With GGA-PBEsol, we obtain for SrPb2Te3 (space group P-3m1) a formation enthalpy of -0.81 eV atom⁻¹.